r2SCAN+rVV10 gives melt-quenched amorphous SiAlOxNy (Si:Al = 61:39, O:N = 58:42) (remark: a learned potential made the glass) a density of 2.880 g/cc, a Young's modulus of 163 GPa, a cation coordination number (mean) of 4.12, a mean bond length of 1.751 Å and a formation energy per atom (E_form) of -2.16 eV atom⁻¹.

r2SCAN with HSE06's shift gives non-crystalline Hf0.44Sc0.31Al0.25O1.086N0.422 (remark: a learned potential made the glass) a computed Tauc gap of 3.94 eV and an optical constant n at 633 nm of 2.204.

DFT (r2SCAN) predicts that non-crystalline Zr0.55Si0.38Al0.07O1.108N0.571 (remark: a learned potential made the glass) has a zero-frequency dielectric constant of 16.1.

r2SCAN with HSE06's shift predicts that non-crystalline Ge30Si38S32 (remark: a learned potential made the glass; this method failed a lab check: Tauc gap, between like materials) has a computed Tauc gap of 1.24 eV.

r2SCAN+rVV10 gives non-crystalline Ge23S77 (remark: a learned potential made the glass) a density of 2.475 g/cc, a Young's modulus of 12.3 GPa, an average coordination number of 2.46, a mean bond length of 2.191 Å and a formation energy per atom (E_form) of -0.176 eV atom⁻¹.

r2SCAN+rVV10 gives non-crystalline 73.6SnO2·22.8ZnO·3.6Ga2O3 (remark: a learned potential made the glass) a density of 6.296 g/cc, a Young's modulus of 122 GPa, a cation coordination number (mean) of 5.46, a mean bond length of 2.043 Å and a formation energy per atom (E_form) of -1.74 eV atom⁻¹.

r2SCAN+rVV10 predicts that amorphous Si58C42 at 2.658 g/cm³ (remark: a learned potential made the glass) has a Young's modulus of 228 GPa, a mean bond length of 1.994 Å, a formation energy per atom (E_form) of 0.201 eV atom⁻¹ and a hydrostatic stress (compression positive) of -6.3 GPa.

DFT (r2SCAN) predicts that amorphous Si39Te54Se7 (remark: a learned potential made the glass) has a zero-frequency dielectric constant of 9.18.

r2SCAN with HSE06's shift gives non-crystalline Ag19Ge13Se44S24 (remark: a learned potential made the glass; this method failed a lab check: Tauc gap, between like materials) a computed Tauc gap of 1.19 eV.

r2SCAN with HSE06's shift gives non-crystalline 85ZrO2·15TiO2 (remark: a learned potential made the glass) a computed Tauc gap of 4.46 eV and an optical constant n at 633 nm of 2.236.

r2SCAN+rVV10 predicts that non-crystalline 79.4ZnO·14.8WO3·5.8In2O3 (remark: a learned potential made the glass) has a density of 6.177 g/cc, a Young's modulus of 83.8 GPa, a cation coordination number (mean) of 4.55, a mean bond length of 1.993 Å and a formation energy per atom (E_form) of -1.75 eV atom⁻¹.

r2SCAN+rVV10 gives amorphous Si73H27 at 2.156 g/cm³ (remark: a learned potential made the glass) a Young's modulus of 88.0 GPa, a mean bond length of 2.336 Å, a formation energy per atom (E_form) of 0.217 eV atom⁻¹ and a hydrostatic stress (compression positive) of 2.8 GPa.

DFT (r2SCAN) gives amorphous Hf67Ta25Al8 oxide (remark: a learned potential made the glass) a zero-frequency dielectric constant of 19.8.

r2SCAN+rVV10 predicts that amorphous Nb35Al7Te58 oxide (remark: a learned potential made the glass) has a density of 4.966 g/cc, a Young's modulus of 53.1 GPa, a cation coordination number (mean) of 4.66, a mean bond length of 1.950 Å and a formation energy per atom (E_form) of -1.90 eV atom⁻¹.

DFT (r2SCAN) gives non-crystalline Ge34As26Se40 (remark: a learned potential made the glass) a zero-frequency dielectric constant of 15.8.

DFT (r2SCAN) gives non-crystalline Si15As7Se78 (remark: a learned potential made the glass) a zero-frequency dielectric constant of 6.65.

r2SCAN+rVV10 predicts that non-crystalline 71.6GeO2·14.7PbO·5.3La2O3·8.4TiO2 (remark: a learned potential made the glass) has a density of 4.961 g/cc, a Young's modulus of 55.6 GPa, a cation coordination number (mean) of 4.84, a mean bond length of 2.031 Å and a formation energy per atom (E_form) of -2.04 eV atom⁻¹.

r2SCAN with HSE06's shift predicts that non-crystalline (In2O3)0.61(Ga2O3)0.39 (remark: a learned potential made the glass) has an optical constant n at 633 nm of 2.063.

r2SCAN+rVV10 gives non-crystalline 70.9SiO2·23.3GeO2·5.8P2O5 (remark: a learned potential made the glass) a density of 2.604 g/cc, a Young's modulus of 53.2 GPa, a cation coordination number (mean) of 4.02, a mean bond length of 1.641 Å and a formation energy per atom (E_form) of -2.60 eV atom⁻¹.

r2SCAN+rVV10 gives amorphous Ga63Zn32Mg5 oxide (remark: a learned potential made the glass) a density of 5.131 g/cc, a Young's modulus of 101 GPa, a cation coordination number (mean) of 4.36, a mean bond length of 1.920 Å and a formation energy per atom (E_form) of -1.92 eV atom⁻¹.

r2SCAN+rVV10 gives amorphous As20Te80 (remark: a learned potential made the glass) a Young's modulus of 19.2 GPa, an average coordination number of 2.37 and a formation energy per atom (E_form) of 0.125 eV atom⁻¹.

DFT (r2SCAN) predicts that non-crystalline (In2O3)0.472(ZnO)0.425(Ga2O3)0.102 (remark: a learned potential made the glass) has a zero-frequency dielectric constant of 14.9.

r2SCAN+rVV10 predicts that non-crystalline 71HfO2·29BaO (remark: a learned potential made the glass) has a density of 7.798 g/cc, a Young's modulus of 88.1 GPa, a cation coordination number (mean) of 6.39, a mean bond length of 2.327 Å and a formation energy per atom (E_form) of -3.62 eV atom⁻¹.

r2SCAN with HSE06's shift gives non-crystalline (ZnO)0.479(In2O3)0.227(SnO2)0.294 (remark: a learned potential made the glass) an optical constant n at 633 nm of 2.115.

DFT (r2SCAN) gives non-crystalline 75.4SiO2·9.3Al2O3·15.3ZrO2 (remark: a learned potential made the glass) a zero-frequency dielectric constant of 5.56.

r2SCAN+rVV10 predicts that non-crystalline Sb25Te35Se40 (remark: a learned potential made the glass) has a density of 5.424 g/cc, a Young's modulus of 18.4 GPa, a mean bond length of 2.719 Å and a formation energy per atom (E_form) of -0.0584 eV atom⁻¹.

r2SCAN with HSE06's shift gives non-crystalline 33.3Ga2O3·36SnO2·18.7WO3·12HfO2 (remark: a learned potential made the glass) a computed Tauc gap of 3.88 eV and an optical constant n at 633 nm of 2.001.

DFT (r2SCAN) predicts that non-crystalline Si0.7Zr0.16Mg0.14O0.429N0.954 (remark: a learned potential made the glass) has a zero-frequency dielectric constant of 9.96.

r2SCAN with HSE06's shift predicts that non-crystalline 89TiO2·11GeO2 (remark: a learned potential made the glass) has a computed Tauc gap of 4.09 eV and an optical constant n at 633 nm of 2.325.

r2SCAN with HSE06's shift predicts that non-crystalline Ge45Sb22Se33 (remark: a learned potential made the glass) has an optical constant n at 1550 nm of 4.424.

DFT (r2SCAN) gives a-Co44Fe33B23 (remark: a learned potential made the glass) a density of 7.842 g/cc, an average coordination number of 12.2, a mean bond length of 2.420 Å and a formation energy per atom (E_form) of -0.00718 eV atom⁻¹.

r2SCAN+rVV10 gives non-crystalline 56.5In2O3·26.1SnO2·11.3Al2O3·6.1Ga2O3 (remark: a learned potential made the glass) a density of 6.296 g/cc, a Young's modulus of 111 GPa, a cation coordination number (mean) of 5.42, a mean bond length of 2.083 Å and a formation energy per atom (E_form) of -1.97 eV atom⁻¹.